Calculations on the (10-10) surface of Y3Rh2NiIn3 (P-62m) (12.8 Å film) with HISS yield a computed E_g of 0.00 eV.